Simulation summary

We ran HSE06 hybrid DFT on Nb on Zr's site next to Y on Zr's site in monoclinic ZrO2 in P21/c (in its lowest form at each charge) (remark: the supercell may bias an open shell's anisotropy; not checked against measurements) and found that its strain derivative of the defect formation energy, dE_f/dε, for biaxial tension in the (001) plane, q = +1, E_F at the VBM is -29 meV/% and its formation energy change per unit tensile strain under [100] uniaxial stress, q = +1, E_F at the valence band maximum is -5 meV/%. When Ir_Ga in monoclinic Ga₂O₃ (charge +1, spin 1/2, on the Ga site with 6 O at a mean 2.00 Å, about Cs symmetry, nucleus: O with 2 Ga at 1.86 to 1.98 Å and 1 Ir at 1.99 Å, 1.99 Å from the atom with the most spin, mean of 2 alike) is calculated with r2SCAN on HSE06 geometries (remark: in a test radical the isotropic part was over 25% off the all-electron value), the isotropic hyperfine parameter a for ¹⁷O is -8.89 MHz and the anisotropic ¹⁷O hyperfine coupling constant b (A∥ = a + 2b) is -8.18 MHz. We ran r2SCAN+rVV10//rev-vdW-DF2 on SiHCl₂ adsorbed on Si-terminated IrSi(011) (axes b < a < c) carrying 8.9 preadsorbed Cl per nm² (simulation cell of 1.57 nm² in the surface plane) (remark: the same calculation in rev-vdW-DF2 missed its lab check on clean surfaces; the layer rearranges into a higher form than its reference, and a lower one may exist; an adsorbed state may be short-lived) and found that its energy of formation from HCl(g), SiH₄(g) and H₂(g) is -2.18 eV and its change in adsorption energy relative to the clean surface (positive = weaker binding) is 1.45 eV. We ran HSE06 ΔSCF on r2SCAN+rVV10 geometries on a Ta atom (in C8H21N3Ta; bonded to 3 N, and to N of the surface) of the adsorbed product of the step N-Ta(NtBu)(NEt2)2* + NH3 → N-Ta(NtBu)(NH2)(NEt2)* + HNEt2 (earlier: Ta(NtBu)(NEt2)3 binds at N-H and loses NEt2 as HNEt2) on β-Si3N4(0001) with 6.0 NH2 and 6.0 NH per nm² (coverage 0.67 per nm²) (remark: not checked against measurements; the product may have lower forms; less sure for a transition metal in a compound) and found that its core-level Ta 4f7/2 binding-energy shift (relative to Ta bonded to 4 N in gaseous Ta(NtBu)(NEt2)3) is -0.41 eV. We ran r2SCAN meta-GGA on an added Mo atom in a-Al₂O₃ (charge state q = 0, lowest-energy site per supercell, averaged over supercells) (remark: a learned potential made the glass) and found that its Bader charge of Mo is 0.58 e. We ran r2SCAN with half a core hole on an O atom (neighbours Zn at 1.92 Å (which has 4 O), Zn at 2.02 Å (5 O), In at 2.15 Å (5 O), In at 2.23 Å (6 O)) in amorphous In-Zn-O with In:Zn = 2:1 (defect-free, melt-quenched sample 7, broadened by 1 eV, energy scale aligned to the experimental peak of ZnO) (remark: such values missed their lab check; a learned potential made the glass) and found that its location of the 5th of 6 maxima in the O K-edge absorption cross-section is 543.8 eV and its location of the 6th of 6 maxima in the O K-edge absorption cross-section is 547.4 eV. When the reaction Si-O + HBr → Si-Br + H-O of one molecule with one Si-O bond in a-Hf₂Si₂O₅N₂ (for one 1.68 Å bond taken as typical, between an attacked Si with 2 O and 2 N nearest neighbours and a leaving O with 1 Si and 2 Hf at 92° and 127° to the bond) is calculated with r2SCAN+rVV10 (remark: this method missed its lab check on reaction energies; a learned potential made the glass; other bonds change too; the search is unsure in glasses with a metal; the molecule falls apart with no barrier; the attacked bond doesn't fully break), the ΔE_rxn (vs. free molecule + empty glass, negative = favourable) is 0.87 eV. When h-BN-like ZnO with 8.33% Be substitution on the cation sublattice, layers constrained to be planar (epitaxially strained to the (0001) plane of the wurtzite phase at 0% biaxial strain, single Zn₄₄Be₄O₄₈ SQS) is calculated with GGA-PBEsol (remark: not checked against measurements), the a-axis length is 3.182 angstrom and the lattice constant c is 4.992 angstrom.